{"compound": "zinc-blende GaAs", "space_group": "F-43m", "system": "Te on As's site next to a vacancy of As, charge +2, atom: Ga with 2 As at 2.51 Å, 1 Ga at 2.83 Å and 1 Te at 2.94 Å, 1.9 Å from the defect", "method": "HSE06 ΔSCF on r2SCAN geometries", "remark": "such values missed their lab check, which had only other elements; one k-point can split like atoms by about 0.3 eV", "Ga 2p core-electron binding energy shift (ΔCEBE) relative to the pristine lattice [eV]": 0.50}
{"compound": "glassy Ga2O3", "system": "Ga atom (with a share of the trapped electrons; neighbours O at 1.94, 1.97, 2.01 and 2.04 Å; nearest metal Ga at 2.52 Å; 1.43 Å from the defect) at an O vacancy (charge 0; the missing O was bonded to 3 Ga; nearest metals Ga at 1.4 Å, Ga at 1.7 Å, Ga at 2.3 Å, Ga at 3.3 Å and Ga at 3.4 Å)", "method": "HSE06 ΔSCF on r2SCAN geometries", "remark": "not checked against measurements; a learned potential made the glass; includes a lasting rearrangement of the glass", "Ga 2p XPS binding energy shift vs. the mean over Ga atoms in the defect-free film [eV]": -0.86}
{"compound": "amorphous Ga-Zn oxide (Ga:Zn = 2:1)", "system": "Ga atom (neighbours O at 1.87, 1.87 and 1.93 Å; H at 1.55 Å; nearest metal Zn at 2.80 Å; 1.55 Å from the defect) at an O vacancy holding two H (charge 0; as two H on metals; the missing O was bonded to 2 Ga and 1 Zn; nearest metals Ga at 1.7 Å, Ga at 1.9 Å, Zn at 2.0 Å, Zn at 3.0 Å and Ga at 3.1 Å)", "method": "r2SCAN ΔSCF", "remark": "not checked against measurements; a learned potential made the glass", "Ga 2p XPS binding energy shift vs. the mean over Ga atoms in the defect-free film [eV]": -0.24}
{"compound": "amorphous In-Ga-Zn oxide (In:Ga:Zn = 1:4:1)", "system": "Ga atom (with a share of the trapped electrons; neighbours O at 1.90, 1.93 and 1.96 Å; nearest metal Ga at 2.42 Å; 1.24 Å from the defect) at an O vacancy (charge 0; the missing O was bonded to 3 Ga; nearest metals Ga at 1.2 Å, Ga at 1.7 Å, Ga at 3.0 Å, Zn at 3.1 Å and Ga at 3.5 Å)", "method": "HSE06 ΔSCF on r2SCAN geometries", "remark": "not checked against measurements; a learned potential made the glass", "Ga 2p XPS binding energy shift vs. the mean over Ga atoms in the defect-free film [eV]": -0.38}